Simulation summary

hydroxylated m-HfO2(-111) (2.3 terminal OH and 2.3 μ-OH per nm²), band of the Mo-O stretch of OH bonded to Mo (one mode per cell) at the reacting site after the step O-MoO2Cl* + H2O → O-MoO2(OH)* + HCl (earlier: MoO2Cl2 binds at O-H and loses Cl as HCl), cell covering 1.3 square nanometres by r2SCAN+rVV10 (remark: such values missed their lab check in r2SCAN+rVV10; the product may have lower forms) -> harmonic wavenumber 724 cm-1, harmonic wavenumber with D in place of H 705 cm-1
reaction Ru(hfac)2(CO)2* → Ru(hfac)2(CO)* + CO* on Ru(0001) precovered with 15.7 Zn per nm², 1.59 nm² cell, hfac: hexafluoroacetylacetonate by rev-vdW-DF2 (remark: this method missed its lab check on clean surfaces' barriers; it binds differently on the clean surface) -> energy of the transition state less that on the clean surface, both relative to the gas 4.34 eV
amorphous In-Zn oxide (In:Zn = 1:2), Zn atom (neighbours O at 1.94, 1.95, 2.01, 2.35 and 2.41 Å; nearest metal Zn at 3.00 Å; 2.47 Å from the defect) at interstitial H (charge +1; as a hydroxyl; nearest metals Zn at 2.4 Å, Zn at 2.5 Å, Zn at 2.5 Å, In at 2.6 Å and Zn at 2.6 Å) by HSE06 on r2SCAN geometries (remark: such values missed their lab check; a learned potential made the glass) -> quadrupole coupling C_Q of ⁶⁷Zn 39.1 MHz, field-gradient asymmetry η 0.28
the reaction WO2Cl2* → WO2Cl* + Cl* on Si-terminated tetragonal WSi2(112) precovered with 14.5 Si per nm², 1.24 nm² cell by harmonic transition-state theory on optB88-vdW//rev-vdW-DF2 (remark: the same calculation in rev-vdW-DF2 missed its lab check on clean surfaces' barriers; the search may have missed a lower arrangement of the layer; may be too fast, as any rise to the separated fragments isn't counted) -> log10 of the reaction probability per collision from the gas (300 °C) 0.0
amorphous phase of Nb2O5, reaction Nb-O + H2S → Nb-SH + H-O of one molecule with one Nb-O bond, a single 1.83 Å bond, picked for its low product energy, between the attacked Nb (bound to 5 O) and the leaving O (bound to 2 Nb, bond angle 109°) by transition-state theory on r2SCAN+rVV10 (remark: not checked against measurements; a learned potential made the glass; the attacked bond doesn't fully break; no tunnelling or back reaction) -> log10 of the prefactor in s⁻¹ (including the zero-point term, 25 °C) 14.2, log10 of the prefactor in s⁻¹ (including the zero-point term, 400 °C) 13.5, log10 of the prefactor in s⁻¹ (including the zero-point term, 900 °C) 13.4
SiC in P63mc, Sn on Si's site at the C core of the basal 90° Shockley partial, 4H polytype, Burgers vector 1/3⟨1-100⟩, line along ⟨11-20⟩, glide plane (0001), core structure: glide set, with the single-period reconstruction, one defect per 12.3 Å of line by DFT (r2SCAN) (remark: not checked against measurements) -> transition level above the bulk valence band (0/-2, at the core) 1.79 eV
short-circuited TiN(111)/ZrO2(001)/TiN(111) capacitor with a polar Pca2_1 film and Ti-terminated electrodes, 8 cation planes thick, rock-salt TiN strained to fit the film, abrupt single-domain model, polarization counted from cubic fluorite, with 1/2 O added and 1/2 H added for each outermost cation at its top interface, polarized away from the top interface, planes counted from the interface that the polarization points away from by r2SCAN+rVV10 (remark: not checked against measurements) -> mean cation Bader charge in cation plane 1 2.61 e, mean cation Bader charge in cation plane 2 2.68 e, mean cation Bader charge in cation plane 3 2.68 e, mean cation Bader charge in cation plane 4 2.68 e, mean cation Bader charge in cation plane 5 2.68 e, mean cation Bader charge in cation plane 6 2.67 e
BN, recoil event initiated on the nitrogen sublattice, hexagonal BN structure, atom with 3 B neighbours, 192 atoms at 0 K, lattice from r2SCAN+rVV10, recoil direction [-0.1 -0.52 0.62 1] (77° from a bond), passing 1.2 Å from the B atom 3.0 Å along the path, one run with a 24.8 eV recoil by RPBE on r2SCAN geometries (remark: not checked against measurements) -> energy stored in the relaxed damage 8.90 eV
amorphous Ga2O3, Ga atom (bonded to 5 O; 3.22 Å from the defect) at interstitial H (charge -1; as a hydroxyl; nearest metals Ga at 2.5 Å, Ga at 2.5 Å, Ga at 2.7 Å, Ga at 3.2 Å and Ga at 3.2 Å) by DFT (r2SCAN) (remark: such values missed their lab check; a learned potential made the glass; metals trap two of the electrons) -> quadrupole coupling C_Q of ⁷¹Ga -18.8 MHz, field-gradient asymmetry η 0.59
amorphous indium-zinc oxide (1:3 In:Zn), 19 O atoms (those within 4 Å of the defect) at an O vacancy with one H 3.7 Å away (charge -1; as H on metal; the missing O was bonded to 4 Zn; the metals nearest to the vacant site are Zn at 1.3 Å, Zn at 1.7 Å, Zn at 1.7 Å, Zn at 2.8 Å and In at 3.3 Å) by DFT (r2SCAN) (remark: not checked against measurements; a learned potential made the glass; it may ionize in a larger cell; metals trap two of the electrons, and in HSE06 such forms are almost never as stable as charge +1; includes a lasting rearrangement of the glass; without the cell's charged background, about 0.2 eV higher per unit of positive charge) -> mean initial-state O 1s binding-energy shift (relative to the same atoms without the defect) -0.07 eV
α-cristobalite SiO2(101) slab with single (Q3) silanols at a coverage of 4.9 nm⁻², surface O atom (bonded to H and Si, and to Ga of the adsorbate; donating an H bond to O; 0.1 Å below the adsorbate-free surface's top heavy atom) beside the adsorbed product of the step O-GaEt2* → O-GaHEt* + CH2=CH2 (earlier: GaEt3 binds at O-H and loses Et as C2H6), surface concentration Γ = 0.61 nm⁻² by r2SCAN ΔSCF on r2SCAN+rVV10 geometries (remark: its lab check passed, but had no case like this; the product may have lower forms) -> core-level O 1s binding energy (from the vacuum level of the adsorbate-free surface, calibrated to one measured line) 539.34 eV, core-level O 1s binding-energy shift (relative to the substrate's own line) 1.37 eV, initial-state part of the O 1s shift (relative to the substrate's own line) 1.21 eV, final-state (screening) part of the O 1s shift (relative to the substrate's own line) 0.16 eV
MoF6* → MoF5* + F* on Mo(110) precovered with 23.2 B/nm², 1.12 nm² of surface per periodic cell by RPBE//rev-vdW-DF2 (remark: only an estimate, as no saddle converged) -> activation barrier from the adsorbed reactant 0.02 eV
bixbyite In2O3 in Ia-3, Al on In's site next to Mo on In's site, in its lowest form at each charge by hybrid DFT (HSE06) (remark: the supercell may bias an open shell's anisotropy; not checked against measurements) -> lowest principal value of the elastic dipole (positive if it expands the crystal) (charge +2, Fermi level at the valence band top) -16.6 eV, middle principal value of the elastic dipole (positive if it expands the crystal) (charge +2, Fermi level at the valence band top) -11.7 eV, highest principal value of the elastic dipole (positive if it expands the crystal) (charge +2, Fermi level at the valence band top) -10.2 eV
the reaction Pt(CO)* → Pt* + CO* on Pt(111) by r2SCAN+rVV10//rev-vdW-DF2 (remark: the same calculation in rev-vdW-DF2 missed its lab check) -> activation barrier from the adsorbed reactant 0.49 eV
gaseous SiMe2(SH), name: dimethyl(sulfanyl)silicon by binary-encounter-Bethe (BEB) theory on Hartree-Fock orbitals with an ωB97M-V threshold (remark: this method missed its lab check) -> peak total electron-impact ionization cross section 13.3 Å²
neutral complex [Ru(C2H3O2)(OH)3(H2O)2] in water, octahedral, triplet, ligand bound by 1 carboxyl O; ligand, in any protonation state: acetate by ωB97M-V/SMD//B3LYP-D4 with no outer waters -> Wiberg bond order from Ru to the ligand's carboxyl O 0.35, lowest Wiberg bond order from Ru to hydroxide 0.69, highest Wiberg bond order from Ru to hydroxide 0.79, lowest Wiberg bond order from Ru to water 0.25, highest Wiberg bond order from Ru to water 0.29
C2H2* → CHC* + H* step on Al-terminated D0₂₃-ZrAl3(110) by optB88-vdW//rev-vdW-DF2 (remark: the same calculation in rev-vdW-DF2 missed its lab check) -> activation barrier from the adsorbed reactant 1.61 eV, energy of the transition state relative to the gas-phase reactant -0.87 eV
monoclinic ZrO2, F replacing O complexed with Nb replacing Zr, charge 0, spin 1, on the O site with 3 Zr at a mean 2.09 Å, about C1 symmetry, nucleus: Zr with 7 O at 2.06 to 2.27 Å, 3.38 Å from the atom with the most spin by hybrid DFT (HSE06) (remark: hardly checked against measurements for such a metal; the isotropic part is numerically unsure by about 3 MHz; the isotropic part lacks core polarization) -> principal ⁹¹Zr hyperfine value (smallest in size) -3.52 MHz, principal ⁹¹Zr hyperfine value (middle in size) -4.10 MHz, principal ⁹¹Zr hyperfine value (largest in size) -4.37 MHz
Ir(CH2CHCH2)* → Ir(CH2CCH2)* + H* on Ir(111) precovered with 5.8 N/nm², 1.03 nm² of surface per periodic cell by RPBE//rev-vdW-DF2 (remark: the barrier may be too low, as DFT didn't follow the whole path; DFT didn't follow the whole path) -> activation barrier from the adsorbed reactant 1.38 eV, reverse activation barrier from the separately adsorbed products 0.41 eV
amorphous indium-zinc oxide (1:5 In:Zn), Zn atom (neighbours O at 1.92, 1.95 and 2.00 Å; H at 1.63 Å; nearest metal Zn at 2.64 Å; 1.63 Å from the defect) at interstitial H (charge -1; as H on metal; nearest metals Zn at 1.6 Å, Zn at 1.7 Å, Zn at 2.9 Å, Zn at 3.2 Å and Zn at 3.2 Å) by LAK ΔSCF on r2SCAN geometries (remark: not checked against measurements; a learned potential made the glass; usually not the lowest form at this charge; includes a lasting rearrangement of the glass; without the cell's charged background, about 0.2 eV higher per unit of positive charge) -> core-level Zn 2p binding-energy shift (relative to its element's mean in the defect-free film) -0.09 eV
amorphous In-Zn oxide (In:Zn = 2:1), O atom (bonded to 2 In and 2 Zn; 3.02 Å from the defect) at an O vacancy holding one H (charge +1; as H on metal; the missing O was bonded to 3 In; nearest metals In at 1.7 Å, In at 2.0 Å, In at 3.3 Å, Zn at 3.5 Å and In at 3.6 Å) by DFT (r2SCAN) (remark: such values missed their lab check; a learned potential made the glass; includes a lasting rearrangement of the glass) -> quadrupole coupling C_Q of ¹⁷O 2.58 MHz, field-gradient asymmetry η 0.77
InGaZnO4 in P2/m, #10, Li replacing Zn complexed with N replacing O, cation-ordered model, O sublattice site surrounded by 2 Ga + 2 Zn at 2.03 Å on average, spin moment 2 μB at charge +2 and 1 μB at charge +1, higher-energy local minimum at charge +1 by hybrid DFT (HSE06) (remark: one charge is never the lowest (negative U)) -> transition level above valence band (+2/+1) 1.15 eV, transition level below conduction band (+2/+1) 1.87 eV
diamond-cubic Ge in Fd-3m, Ga on Ge's site next to P on Ge's site, at the measured lattice, charge 0 by DFT (r2SCAN) (remark: such values missed their lab check; one k-point can split like atoms by about 0.3 eV) -> initial-state Ge 2p binding-energy shift from the perfect crystal (mean over 3 atoms 3.0 Å from the defect's centre) 0.41 eV, initial-state Ge 2p binding-energy shift from the perfect crystal (mean over 3 atoms 3.1 Å from the defect's centre) -0.32 eV, initial-state Ge 2p binding-energy shift from the perfect crystal (mean over 5 atoms 4.1 Å from the defect's centre) 0.07 eV, initial-state Ge 2p binding-energy shift from the perfect crystal (mean over 2 atoms 4.2 Å from the defect's centre) -0.08 eV, initial-state Ge 2p binding-energy shift from the perfect crystal (mean over 3 atoms 5.0 Å from the defect's centre) 0.08 eV
TiSi2 in Cmcm, #63, Ta hopping between interstitial positions, axes a < c < b by RPBE on r2SCAN geometries (remark: not checked against measurements) -> migration barrier (within the (010) plane) 1.91 eV, migration barrier (in all three dimensions) 3.04 eV, solution energy at the highest saddle (against bulk Ta) 6.24 eV, energy of the true interstitial above the lowest form, where it takes a host atom's site 0.64 eV, migration barrier as a true interstitial, never resting on a host atom's site 1.30 eV
the reaction SiBr2I2* → SiBrI2* + Br* on Si-terminated HfSi(210) (axes b < c < a) by optB88-vdW//rev-vdW-DF2 (remark: the same calculation in rev-vdW-DF2 missed its lab check; it probably has a faster way to split) -> energy of the transition state relative to the gas-phase reactant -3.13 eV
free-standing (001) slab of tetragonal (P42/nmc) Hf0.5Zr0.5O2 with 4 cation layers, indexed with a = 3.6 Å, b = 3.6 Å, c = 5.2 Å, Hf and Zr on alternating planes, each surface with 2 × (2 F in place of one O) per 26 Å² by r2SCAN+rVV10 (remark: not checked against measurements; the film left that phase as it relaxed, and what it became depends on the search) -> excess stress per face along the cell's 5.06 Å edge (positive if tensile) -0.73 N/m, excess stress per face perpendicular to the cell's 5.06 Å edge (positive if tensile) -6.21 N/m, magnitude of the shear excess stress per face along the cell's 5.06 Å edge 0.24 N/m
amorphous indium-gallium oxide (2:1 In:Ga), O atom (bonded to 3 In; to 4 In without the defect; 2.51 Å from the defect) at an O vacancy holding one H (charge -1; as H on metal; the missing O was bonded to 2 In and 1 Ga; nearest metals Ga at 1.8 Å, In at 2.0 Å, In at 2.4 Å, In at 3.4 Å and In at 3.5 Å) by DFT (r2SCAN) (remark: not checked against measurements; a learned potential made the glass; it may ionize in a larger cell; metals trap two of the electrons, and in HSE06 such forms are almost never as stable as charge +1; includes a lasting rearrangement of the glass; without the cell's charged background, about 0.2 eV higher per unit of positive charge; with the core hole its sign may differ) -> initial-state O 1s binding-energy shift (relative to its element's mean in the defect-free film) -0.27 eV, initial-state O 1s binding-energy shift (relative to the same atom without the defect) -0.21 eV
fully NH-covered TiN(111), with NH on the N sites that continue the bulk lattice, Al atom (bonded to 3 Cl, and to N of the surface) of intact adsorbed AlCl3, surface concentration Γ = 1.08 nm⁻² by r2SCAN ΔSCF on r2SCAN+rVV10 geometries (remark: not checked against measurements; an idealized termination; a bond of the surface opens) -> core-level Al 2p3/2 binding-energy shift (relative to Al bonded to 3 Cl in gaseous AlCl3, after adding the adsorbate-free surface's work function) -5.62 eV, initial-state part of the Al 2p3/2 shift (relative to Al bonded to 3 Cl in gaseous AlCl3, after adding the adsorbate-free surface's work function) -3.48 eV, final-state (screening) part of the Al 2p3/2 shift (relative to Al bonded to 3 Cl in gaseous AlCl3, after adding the adsorbate-free surface's work function) -2.14 eV
Al2O3 on Ga-terminated GaAs(001), Ga dangling bond (backed by two As and one O) with Mg in place of the Ga (charge +2; 0.2 Å into the amorphous Al2O3 from the interface; nearest its centre are Mg at 0.0 Å, O at 1.9 Å and O at 2.0 Å) in a stack by PBEsol on HSE06 geometries (remark: atoms' shifts narrowly missed their lab check; one small model of the interface; includes a wider rearrangement of the stack; atoms move off their sites; the defect has rebonded away from its first site) -> initial-state Al 2p binding-energy shift caused by the defect (one atom 3.1 Å from the defect's centre) 0.95 eV, initial-state Al 2p binding-energy shift caused by the defect (one atom 3.3 Å from the defect's centre) 1.35 eV, initial-state Ga 2p binding-energy shift caused by the defect (one atom 3.4 Å from the defect's centre) 0.29 eV, initial-state Al 2p binding-energy shift caused by the defect (one atom 3.5 Å from the defect's centre) 0.33 eV, initial-state O 1s binding-energy shift caused by the defect (one atom 3.5 Å from the defect's centre) 0.72 eV, initial-state O 1s binding-energy shift caused by the defect (one atom 3.6 Å from the defect's centre) 0.55 eV
first transition state in the aqueous cleavage of the Si-O bond of Si(OH)3-OHf(OH)3 (a cluster model of a silicate of Hf) by H3PO4, 3 further explicit waters, etchant at 1 mol/L, associative path; at this point: Si-O forms and H transfer by ωB97M-V/SMD//B3LYP-D4 -> Si-O Wiberg bond order (bond to the leaving group) 0.75
amorphous InGaZnO_x (In/Ga/Zn molar ratio 4/1/1), O atom (neighbours In at 2.12 Å (which has 6 O), In at 2.14 Å (5 O), In at 2.17 Å (6 O), In at 2.29 Å (6 O)), melt-quench model no. 5, without defects by LAK ΔSCF on r2SCAN geometries (remark: not checked against measurements; a learned potential made the glass) -> core-level O 1s binding-energy shift (relative to its element's mean in the defect-free film) 0.13 eV
hexagonal La2O3 in P-3m1, N on O's site next to Zr on La's site, charge -2, on the O site with 6 La at 2.73 Å, atom: O with 3 La at 2.40 to 2.56 Å and 1 Zr at 2.41 Å, 2.4 Å from the defect by DFT (r2SCAN) -> Bader charge of O (ground state) -1.40 e, change in the Bader charge of O (from the perfect crystal) -0.04 e